DFT results

SG4 run on Sc3ZnAl3Si2 (10-10) (space group P-62m), 17.4 Å thick layer finished: density of states within about 0.2 eV of the Fermi energy = 0.480 states/eV per atom
HSE06+D3(BJ) run on TiPt3S3Se5 (space group Cm) finished: computed maximum gap around the Fermi energy = 0.582 eV, computed highest occupied to lowest unoccupied eigenvalue gap = 0.582 eV
rSCAN run on TiTaCN (space group R3m), neutral B interstitial, 28-atom cell, from the pure elements (remark: doubtful: it includes the strain energy of another functional's geometry) finished: formation enthalpy = 3.76 eV
HSE06 hybrid DFT run on Al8As7Sb (space group Pmm2), Si substituting for Al (site 6 of 6), 1 in 16 finished: computed maximum gap around the Fermi energy = 1.363 eV, computed highest occupied to lowest unoccupied eigenvalue gap = 0.000 eV
HSE06 hybrid DFT run on Ti4Ni2P3 (space group Amm2), (010) surface, 10.7 Å film (remark: doubtful: it includes the strain energy of another functional's geometry) finished: γ_surf = 2.34 J/m²
mBEEF run on ilmenite-type NiTiO3, vanadium-on-Ti substitution, substituted fraction x = 1/8 (remark: not the ground state; doubtful: the run may have ended in a false, metastable or unconverged electronic or spin state) finished: net spin magnetic moment per cell = 17 Bohr magnetons
MACE-MPA-0 (machine-learned potential) run on TaMo3Se8 (space group Imm2), Nb-on-Mo substitution (site 2 of 2), substituted fraction x = 1/6 (remark: doubtful: it includes the strain energy of another functional's geometry) finished: ΔE_sub = -0.36 eV
r2SCAN meta-GGA run on MnPdP (100) (space group P4/nmm), 9.1 Å thick layer finished: total magnetic moment per atom = 1.03 μ_B/atom